Ru(0001)-p(2×2)-O (θ = 1/4, hcp sites), surface Ru atom (bonded to H and 9 Ru, and to B of the adsorbate; 1.2 Å below the adsorbate-free surface's top heavy atom; one of 2 alike) beside reacted BH3 (split into BH2 (on O and Ru) and H (on Ru)), coverage 0.99 per nm²
functional: r2SCAN on r2SCAN+rVV10 geometries
remark: other products may be lower
Bader charge of Ru (ground state): 0.04 e
Bader charge of Ru (with the core hole, counting its charge): -0.26 e
range of the initial-state Ru 3d5/2 shifts over the like atoms (highest less lowest): 0.20 eV

bare RuAl(110), surface Ru atom (bonded to 6 Al and 4 Ru, and to Ti of the adsorbate; 0.1 Å below the adsorbate-free surface's top heavy atom) beside intact adsorbed TiF4, coverage 1.00 per nm²
functional: r2SCAN on r2SCAN+rVV10 geometries
Bader charge of Ru (ground state): -1.89 e
Bader charge of Ru (with the core hole, counting its charge): -1.79 e

single Ru atom on freestanding monolayer h-BN with one N vacancy, where it lands from below
functional: r2SCAN+rVV10
Bader charge of Ru: -0.45 e
Hirshfeld moment of Ru: 0.93 μB
net spin moment: 1 μB
shortest Ru-B distance: 1.97 Å